At the r²SCAN level, MgMnAu2 [P4/mmm, tetragonal] shows a density of states within about 0.4 eV of the Fermi energy of 0.342 states/eV per atom, a spin polarization near the Fermi level of -20.44 % and a largest single-site spin moment (m_max) of 4.314 Bohr magnetons. According to r²SCAN, a neutral native Mg interstitial (Mg_i) in SrMgPd5P2 [P4/mmm, tetragonal] (36-atom cell) has a max. displacement of host atoms of 1.154 Å. According to GGA-PBEsol, Bi substituting for Hf (site 3 of 3) in Hf5TiN6 [P-6m2] (1 in 20) has a density of states within about 0.4 eV of the Fermi energy of 0.259 states/eV per atom. At the WC level, a free-standing 2D crystal of NbPtSe2Te2 (remark: doubtful) shows an electron work function of 4.5 eV. According to HSE06, P substituting for S (next to 1 Ba and 5 Sr) in BaSr3S4 [Cmmm] (1 in 16) has a theoretical largest eigenvalue gap in the neighborhood of the Fermi level of 1.340 eV, a theoretical HOMO-LUMO gap of 1.254 eV and a total magnetic moment per cell of 1 Bohr magnetons. At the HSE06 level, Mg4Se3S [R3m, rhombohedral] shows a theoretical density of 2.393 g/cm3, a mean distance to the closest neighbouring atom of 2.470 Å, an a of 11.40 Å, a lattice parameter c of 6.776 Å, an average distance from Se to its 4 nearest neighbors of 2.573 Å and an average distance from S to its 4 nearest neighbors of 2.459 Å. According to vdW-DF2, the (110) surface of Co2PtNi2Al5 [P4/mmm] (8.0 Å film) has a density of states within about 0.2 eV of the Fermi energy of 0.552 states/eV per atom. At the r²SCAN level, As at the Si position (AsSi) in CaRh2GaSi [I4mm, tetragonal] (1 in 5) shows a ΔE_sub of 0.1 eV. According to GGA-PBEsol, the (001) surface of monoclinic GeO2 [P21/c] (7.0 Å film) has an electron affinity χ of 5.6 eV. At the r²SCAN level, a neutral Zr vacancy in HfZrO4 [I41/a] (24-atom cell) shows an avg. 1NN radial relaxation around the defect (+ outward, − inward) of 0.031 Å and a max. displacement of host atoms of 0.238 Å. According to GGA-PBEsol, a (11-20) slab of Hf4C2AsTe [P-6m2, hexagonal] (5.1 Å film) has a surface formation energy of 2.1 J/m². According to evGW0@r2SCAN, MgGaAlSe2Te2 [P1] has a theoretical largest eigenvalue gap in the neighborhood of the Fermi level of 3.228 eV and a theoretical HOMO-LUMO gap of 3.228 eV.